First-principles data

Formula, Symmetry, System, Method, Remark, Result
In1 N2 Si1 Ti4, P-6m2, -, HSE12s+SOC, -, density of states within about 0.2 eV of the Fermi energy 0.398 states/eV per atom
Pt3Si2, R-3m, -, DFT (r2SCAN), -, density of states within about 0.2 eV of the Fermi energy 0.498 states/eV per atom
Pd3 Ta1 Ti4, P4/mmm, -, HISS, -, density of states within about 0.2 eV of the Fermi energy 0.751 states/eV per atom
Ag1 Al3 Y4, Pmmm, -, rev-vdW-DF2, -, density of states within about 0.2 eV of the Fermi energy 0.661 states/eV per atom
Ba2Au2SnSbGe4, Amm2, -, r²SCAN+rVV10, -, density of states within about 0.2 eV of the Fermi energy 0.283 states/eV per atom
Hf1 Rh6 Ti1, P4/mmm, -, rev-vdW-DF2, -, density of states within about 0.2 eV of the Fermi energy 0.913 states/eV per atom
Pb2 Se6 Te1, C2/m, -, DFT (r2SCAN), doubtful, density of states within about 0.2 eV of the Fermi energy 0.152 states/eV per atom
Pt6Zn2N, Fm-3m, -, hybrid DFT (HSE06), -, density of states within about 0.2 eV of the Fermi energy 0.472 states/eV per atom
ZrIn3, I4/mmm, +2.4% biaxial strain in the (001) plane, DFT (LDA), -, density of states within about 0.2 eV of the Fermi energy 0.409 states/eV per atom; average Fermi velocity 5.609 10⁵ m/s; total energy per atom referenced to zero strain 13.89 meV/atom; average in-plane stress (tensile positive) 4.446 GPa
Nb4 V1, R-3m, at the lattice parameters of VMo4, HSEsol+SOC, -, density of states within about 0.2 eV of the Fermi energy 1.179 states/eV per atom
La2 Pt1 Se1, R-3m, -, r²SCAN+SOC, -, density of states within about 0.2 eV of the Fermi energy 0.494 states/eV per atom
Cu2 S3 Te1 V1, Cm, -0.75% isotropic strain within the (001) plane, vdW-DF-cx, -, density of states within about 0.2 eV of the Fermi energy 0.561 states/eV per atom; total energy per atom referenced to zero strain 0.730 meV/atom; average in-plane stress (tensile positive) -0.644 GPa
As1 Cu3 Mg2, R-3m, -, DFT (PBEsol), -, density of states within about 0.2 eV of the Fermi energy 0.264 states/eV per atom
Cu4 Fe1 S4, I-42m, uniaxial [001] strain of +2%, DFT (r2SCAN), -, density of states within about 0.2 eV of the Fermi energy 0.331 states/eV per atom; spin polarization around the Fermi energy 90.38 %; highest spin magnetic moment among all atomic sites 3.281 μB; total energy per atom referenced to zero strain 1.402 meV/atom; uniaxial stress (tension positive) 1.314 GPa
alpha-tungsten diphosphide, -, uniaxial [100] strain of -3%, hybrid DFT (HSE06), -, density of states within about 0.2 eV of the Fermi energy 0.158 states/eV per atom; total energy per atom referenced to zero strain 18.54 meV/atom; uniaxial stress (tension positive) -13.95 GPa
C1 N1 Nb3 Ta1, Cm, -, DFT (PBEsol), -, "density of states within about 0.2 eV of the Fermi energy 0.626 states/eV per atom; Drude ħω_p (rms average over x, y and z) 4.594 eV; orientationally averaged ρλ figure of merit 10.39 10⁻¹⁶ Ω m²"
Ag1 As1 Si1, R3m, at the lattice parameters of AgSiP, vdW-DF3-opt2, -, density of states within about 0.2 eV of the Fermi energy 0.035 states/eV per atom
Pd1 Sr1, R-3m, -, DFT (PBEsol), -, density of states within about 0.2 eV of the Fermi energy 0.823 states/eV per atom
Ag1 Ca1 Cu1 Si2, I-4m2, pressure: 6 GPa, HISS, -, density of states within about 0.2 eV of the Fermi energy 0.229 states/eV per atom
Cu2 In4 Ni1, R-3m, at the lattice parameters of NiAu2In4, r²SCAN+rVV10, -, density of states within about 0.2 eV of the Fermi energy 0.441 states/eV per atom
C2 Ta1 V2, Immm, -, DFT (PBEsol), -, density of states within about 0.2 eV of the Fermi energy 0.479 states/eV per atom; Hill-averaged shear modulus G_H 137.2 GPa; E_Hill 346.6 GPa; ν_VRH 0.264; longitudinal wave speed c_L in a polycrystal 6.841 km s⁻¹; polycrystalline transverse sound velocity 3.876 km s⁻¹
Nb1 Ta1 W2, Imm2, -, DFT (PBEsol), -, "density of states within about 0.2 eV of the Fermi energy 0.634 states/eV per atom; average Fermi velocity 6.186 10⁵ m/s; Hill-averaged shear modulus G_H 93.10 GPa; E_Hill 248.9 GPa; Drude ħω_p (rms average over x, y and z) 7.134 eV; orientationally averaged ρλ figure of merit 7.557 10⁻¹⁶ Ω m²"
C2 Nb3, P4/mbm, -, DFT (r2SCAN), -, density of states within about 0.2 eV of the Fermi energy 0.438 states/eV per atom; Hill-averaged shear modulus G_H 143.2 GPa; E_Hill 364.6 GPa; C11 471.1 GPa; C12 190.7 GPa; C13 159.9 GPa
C1 Ge3 Pb1 Si3, Amm2, at the lattice parameters of SnSi3CGe3, DFT (LDA), -, density of states within about 0.2 eV of the Fermi energy 0.270 states/eV per atom